DD-RSH-CAM run on wurtzite CdS (P6_3mc, #186), nickel substitutional on cadmium (Ni_Cd) finished: distance between Ni and its nearest neighbor S in the 0 charge state = 2.38 Å, Ni dopant offset from the lattice site at q = 0 = 0.06 Å
HSE06 run on Ni on Mo's site in free-standing monolayer 2H-MoS2 (remark: such sites, shapes and spins missed their lab check) finished: shortest Ni–S interatomic distance at charge +1 = 2.20 Å, Bader charge of the Ni atom in charge state +1 = 0.53 e, shortest Ni–S interatomic distance at charge 0 = 2.21 Å, Bader charge of the Ni atom in charge state 0 = 0.55 e, total spin moment, charge state -1 = 5 μB, shortest Ni–S interatomic distance at charge -1 = 2.40 Å